[DD-RSH-CAM] ordered Mg0.125Zn0.875Se (F-43m), B atom occupying a Zn lattice site, ordered alloy, 24g site, 4 Se neighbours at a mean 2.46 Å: nearest-neighbor B-Se distance (charge state +1) = 2.10 Å, off-center displacement of B (charge state +1) = 0.01 Å, nearest-neighbor B-Se distance (charge state -1) = 2.06 Å, off-center displacement of B (charge state -1) = 1.27 Å